When wurtzite-stannite MgCu2SiSe4 is calculated with DFT (PBE) (remark: doubtful: it includes the strain energy of another functional's geometry), the energy of formation is -0.52 eV/atom.

We ran r2SCAN meta-GGA on Cd2Zn8Te5SSe4 [Pm, monoclinic] (remark: doubtful: it includes the strain energy of another functional's geometry) and found that its energy of formation is -0.65 eV/atom.